DFT results

TiMnRuSn in F-43m, cubic, (110)-oriented surface, 6.5 Å thick film by MVS (remark: doubtful) => net moment 0.82 μB/atom
YScInN3 in C2, monoclinic, Ti(In) center (site 1 of 2), 1 out of 6 by DFT-r2SCAN => substitution energy -3.04 eV
SrYPb6 in Fm-3m, cubic by DFT (LDA) => density of states within about 0.4 eV of the Fermi level 0.479 states/eV per atom
LaScSe2 in R-3m, rhombohedral, (11-20)-oriented surface, 7.9 Å thick film by DFT-r2SCAN => mean distance to the nearest neighbour 2.733 Å, distance between the film's outermost nuclei 6.273 Å, shortest distance between two atoms 2.563 Å
YbCd2 in P63/mmc, hexagonal, (10-10)-oriented surface, 15.4 Å thick film by DFT-r2SCAN => work function 3.28 eV
chi-WCo3, Si(Co) center, 1 out of 18 by DFT-PBEsol => substitution energy -0.59 eV
Cs2PdH4 in I4/mmm, tetragonal by HISS => bulk modulus 12 GPa
RbFeSe2 in C2/c, monoclinic, As(Se) center, 1 out of 16 by DFT (LDA) => net spin moment of the cell 0.983 μB, largest spin moment on one atom 3.266 μB
In2Ga6N7Sb in Pm by DFT-r2SCAN => density of states within about 0.4 eV of the Fermi level 0.107 states/eV per atom
BaSr2Te2S in C2/c by DFT-HSE06 => elastic Debye temperature 221.1 K
BaAg2SiSTe3 in P1, Sb substituting for S, 1 in 4 by DFT-PBEsol => lattice constant a 6.507 Å, lattice constant b 6.765 Å, lattice constant c 6.812 Å, mean distance from the doped site to its nearest neighbour 2.486 Å, change in volume per atom 2.234 %
germanium disulfide (GeS2) in P42/nmc, tetragonal, I(S) center, 1 out of 16 by r2SCAN+rVV10 => substitution energy 1.54 eV
Pt4Co3NiGa4 in P-1 by PET-OMat-S (machine-learned potential) => bulk modulus 171 GPa
antimony phosphide (SbP) in R3m, rhombohedral, neutral V(P) center, supercell size: 32 atoms, chemical potential limit: Sb-rich by rVV10 (remark: doubtful) => defect formation energy 1.46 eV
MnFeCo3Pd3 in C2/m, monoclinic by DFT-PBEsol => volume 12.6 Å³/atom
Ag2Au6Ga2Sb in Cm, monoclinic by DFT-HSE06 => energy of formation -0.05 eV/atom